clean (110) facet of Mo, acetone adsorbed, 1.12 nm² cell | r2SCAN+rVV10 (remark: the adsorbed molecule has a nearly broken bond) | d$_{min}$(C_molecule–Mo_surface): 2.17 Å | d$_{min}$(O_molecule–Mo_surface): 2.14 Å | max. Δd/d$_0$ of the molecule's C-O bonds on adsorption: 21 % | net Bader charge of the adsorbed molecule: -0.93 e